* aminated monoclinic HfO2(001) slab with 3.8 NH2 and 3.8 OH per nm², both in bridge sites, surface Hf atom (bonded to 5 O and N, and to O of the adsorbate; 1.2 Å below the adsorbate-free surface's top heavy atom) beside intact adsorbed H2O, θ = 0.95 nm⁻²: PBEsol ΔSCF on r2SCAN+rVV10 geometries (remark: its lab check passed, but had no case like this; the surface is metastable, as it has a lower form; its calibration, in a metal, may not carry over; at best metastable, as a reacted form is lower; less sure for a transition metal in a compound) EB(Hf 4f7/2) (adsorbate-free surface E_vac = 0, calibrated to one experimental line) 20.30 eV